1. O3 adsorbed on α-cristobalite SiO2(101) with 4.9 Si-H per nm², coverage 0.61 per nm², intact: RPBE-D3//r²SCAN+rVV10 (remark: not checked against measurements; at best metastable, as a reacted form is lower in r2SCAN+rVV10) adsorbate binding energy E_b (more negative = stronger binding) -0.13 eV
2. interstitial O near the interface of amorphous HfO2 on amorphous InGa3Zn2O8, 0.7 Å into the amorphous HfO2 from interface 1, bonded to 1 O at charge +2, bonded to 2 Hf + 2 Zn at charge -2: HSE06 (remark: one site in one model) net magnetic moment (spin only) in charge state +2 2 μB, minimum bond length at the O atom (O–O bond), charge state +2 1.191 Å, IAO partial charge on O (charge state +2) 0.11 e, largest Hirshfeld-projected spin on any one atom, an O atom, charge state +2 1.01 μB
3. surface reaction Si3H8* → SiH3SiHSiH3* + H* on silicon-terminated TaSi2(10-12) precovered with 3.9 N(CH3)2/nm², slab area 1.53 × 10⁻¹⁴ cm² per cell: harmonic transition-state theory on r²SCAN+rVV10//rev-vdW-DF2 (remark: the same calculation in rev-vdW-DF2 missed its lab check on clean surfaces' barriers; the saddle has no imaginary mode on a rigid slab; the layer rearranges into a higher form than its reference, and a lower one may exist; the saddle is mainly another motion than the bond's breaking) base-10 logarithm of the reaction probability per incident gas molecule at 300 °C, if not blocked by the layer -9.7
4. gas-phase abstraction Cu(dmap)_2 + OH → Cu(CH3N(CH3)CHCH(CH3)O)(dmap) + H2O, dmap = 1-dimethylamino-2-propoxide, dmap: 1-dimethylamino-2-propoxide: ωB97M-V//ωB97X-D3(BJ) (remark: this method missed its lab check on activation energies; spin-contaminated) enthalpy of activation at 298 K (singlet pathway, from separated reactants) -9.7 kJ/mol
5. a free-standing (101) film of 6 cation layers cut from rutile (P42/mnm) TiO2, 2×1 cell, with 1 × (O replaced by 2 Cl) on each face per 50 Å² cell: LDA on r²SCAN+rVV10 geometries (remark: not checked against measurements) specific surface energy (mean of both faces, relative to the crystal and free HCl and H2O at 0 K) 0.85 J m-2, total-energy change per oxygen atom of the bare film replaced by 2 Cl, with uptake of HCl and release of H2O (exothermic if negative) -1.600 eV, abs(E_vac(top face) − E_vac(bottom face)) 0.02 eV
6. single Zr_Ti substitution 0.2 Å below the (100) surface of TiN: r²SCAN+rVV10 on rescaled rev-vdW-DF2 geometries (remark: the same calculation in rev-vdW-DF2 missed its lab check on pure metals) E_f(Zr_Ti) with respect to solid Zr and Ti -0.07 eV, ΔE_seg (this site minus the equivalent site at 4.2 Å depth) -0.64 eV
7. Ru(0001), with a quarter layer of O in hcp hollows (2×2), O atom (in C12H9Co2O6; bonded to C, and to Ru of the surface; O-C 1.24 Å, O-surface Ru 2.19 Å; one of 2 alike) of reacted dicobalt hexacarbonyl tert-butylacetylene (split into C12H9Co2O6 (on O and Ru) and H (on Ru)), coverage 0.57 per nm²: PBEsol ΔSCF on r²SCAN+rVV10 geometries (remark: its lab check passed, but had no case like this; other products may be lower) O 1s BE (vs. E_F, one-point calibration to experiment) 531.02 eV
8. NW2 (I4_1/amd), freestanding 0.48-nm-diameter nanowire oriented along the [110] direction, longitudinal transport at 300 K, one 9-atom W6N3 unit per period: PBEsol on rescaled r²SCAN geometries (remark: not checked against measurements; partly reconstructed from the ideal cut; functionals differ widely on its moments) G_ball (ΔE_F = -0.2 eV) 1.72 G₀, G_ball (ΔE_F = -0.1 eV) 1.06 G₀, G_ball (ΔE_F = +0.1 eV) 1.27 G₀, G_ball (ΔE_F = +0.2 eV) 0.261 G₀
9. B-substituted Si site at the tetragonal MoSi2(110)–bcc Ta(110) coincidence-lattice interface, 1 solute per 1.06 nm², 3:7 surface unit cell match, twist angle 24.7°, Ta strain 1.4% and -3.1%: PBEsol (remark: the same calculation in r2SCAN missed its lab check; an idealized interface, with no sites tried inside the Ta; the conductor would break within itself first) Rice-Wang change in cleavage work per impurity atom (negative when embrittling), impurity left on the Ta side of the cleaved interface -0.17 eV
10. 4H-CSi, C_Si–F_C complex, Si at the h site, C at the k site, total moment 0 μB for q = +3 and 1 μB for q = +2, metastable geometry for q = +3: r²SCAN mass-weighted displacement ΔQ between charge states +3 and +2 0.61 amu^½ Å, maximum displacement of any atom between the q = +3 and q = +2 geometries 0.06 Å
11. zinc-blende AsGa (F-43m), S_As–Vac_As complex, spin magnetic moments of 0 and 1 μB in charge states 0 and -1, respectively: r²SCAN (remark: the same atoms are lower as another defect; it has rearranged away from the named sites) mass-weighted displacement ΔQ between charge states 0 and -1 16.25 amu^½ Å, maximum displacement of any atom between the q = 0 and q = -1 geometries 1.66 Å
12. α-Al2O3 (R-3c), Cu on Al's site, net spin 1 μB at charge +1 and 2 μB at charge 0: HSE06 mass-weighted displacement ΔQ between charge states +1 and 0 1.04 amu^½ Å, maximum displacement of any atom between the q = +1 and q = 0 geometries 0.08 Å
13. rhodium adatom on gold (100): r²SCAN+rVV10 (remark: this method missed its lab check on metal adatoms; functionals disagree on its spin; one such structure, met by chance) E_ads (free-atom reference) after it has entered or rearranged the surface -4.438 eV
14. the reaction Ni(dmap)* + H* → Ni* + Hdmap* on Ni/Si-terminated NiSi(010) (axes b < a < c), Hdmap: 1-dimethylamino-2-propanol, dmap: 1-dimethylamino-2-propoxide: harmonic transition-state theory on RPBE//rev-vdW-DF2 (remark: only an estimate, as no saddle converged) log10 k_fwd (s⁻¹ per site, unit coverages) at 200 °C -5.0, log10 k_fwd (s⁻¹ per site, unit coverages) at 300 °C -1.8, log10 k_fwd (s⁻¹ per site, unit coverages) at 400 °C 0.5, log10 k_b (s⁻¹ per site, unit coverages) at 300 °C 12.1
15. P42/nmc ZrO2 with S replacing 1.56% of the anions, Zr32O63S periodic cell, no epitaxial constraint, relaxed lattice: HSE06 on r²SCAN+rVV10 geometries (remark: not checked against measurements) highest occupied energy level vs. that of the polar Pca2_1 polymorph, aligned on the anions -0.04 eV, CBM relative to the polar Pca21 phase's CBM, anion-aligned 0.18 eV
16. a-In–Ga–Zn–O with cation ratio In:Ga:Zn = 3:1:2, O atom (bonded to 1 In, 1 Ga and 1 Zn; 3.78 Å from the defect) at an O vacancy (charge 0; the missing O was bonded to 3 In; nearest metals In at 1.9 Å, In at 1.9 Å, In at 2.3 Å, Zn at 3.5 Å and Zn at 3.5 Å): r²SCAN (remark: not checked against measurements; a learned potential made the glass; with the core hole its sign may differ) initial-state chemical shift of the O 1s binding energy from its mean in the defect-free film 0.23 eV, initial-state oxygen 1s core-electron binding energy minus that of the same atom without the defect 0.03 eV
17. HfO4Zr (Pc), N_i defect, net spin moment: 1 μB for charge +4, 0 μB for charge +3, metastable defect configuration for charge +4: HISS (remark: one charge is never the lowest (negative U); the host itself traps this carrier about as well; this method missed its lab check) trap level E_t − E_v (+4/+3) 0.68 eV, trap depth E_c − E_t (+4/+3) 5.82 eV
18. interstitial O near the interface of amorphous Al2O3 on β-Ga2O3(-201), 4.2 Å into the β-Ga2O3 from interface 1, bonded to 2 O at charge +2, bonded to 3 Ga at charge -2: HSE06 (remark: one site in one model; a metastable level; this method missed its lab check) (0/-1) charge-state transition level above the valence-band edge of β-Ga2O3 3.49 eV, transition level below conduction band of β-Ga2O3 (0/-1) 0.70 eV, E(0/-1) − E_V, with E_V of amorphous Al2O3 2.80 eV, E_C − E_t (0/-1, a-Al2O3) 2.64 eV
19. Al (Fm-3m), randomly placed S atoms on Al sites, 2.9 per 100 lattice sites: PBEsol (remark: many defects may have changed form on relaxing) ρ 2.76 g/cm3, (V − V_perfect)/V_perfect at equal number of lattice sites (uncertainty ≥ 0.5 pp) 0.9 %
20. F-on-S substitutional defect in suspended monolayer 2H-WS2 subjected to 2% equibiaxial tension: dielectric-dependent range-separated hybrid r²SCAN (remark: such values missed their lab check) trap level E_t − E_v (+1/0) 1.16 eV, trap depth E_c − E_t (+1/0) 1.26 eV, CTL (+1/0) w.r.t. vacuum -5.16 eV
21. GaP (F-43m), indium on the gallium sublattice at the P-core 90° Shockley partial dislocation, Burgers vector 1/6⟨112⟩, line along ⟨110⟩, glide plane (111), core structure: glide set, with the double-period reconstruction, one defect per 15.4 Å of line: HSE06 on r²SCAN geometries (remark: the same calculation in r2SCAN missed its lab check in Si; the core shifts or is rebuilt, so it depends on the defects' spacing) binding energy to the dislocation in charge state 0 (positive = attractive) 0.33 eV
22. CoCl2(10-14) with one added CoCl2 unit, reaction Co* + 2 Cl* + H(Me2amd)(g) → CoCl(Me2amd)(g) + HCl(g) (Me2amd = N,N'-dimethylacetamidinate) at the added Co atom (originally bonded to 4 Cl), 1.49 nm² cell: r²SCAN+rVV10 (remark: this method missed its lab check on which materials etch) overall reaction energy per atom removed 1.50 eV
23. splitting of Al(C2H5)2Cl* into Al(C2H5)Cl* and C2H5* on the Al3Ta(110) surface with aluminum as the outermost layer: harmonic transition-state theory on RPBE//rev-vdW-DF2 (remark: no saddle was found on the path) log₁₀ of the surface reaction probability per collision from the gas phase at 300 °C -1.2
24. m-HfO2, Ca_Hf–S_O complex, charge +4, at a 3-fold site of O, C1 symmetry, local vibrational mode: the 3rd highest of 3: r²SCAN (remark: its lab check passed, but had no case like this; the structure may be metastable in r2SCAN; may lie within the host's longitudinal optical band) harmonic isotope shift for ³²S → ³⁴S at the S atom of the defect -7.8 1/cm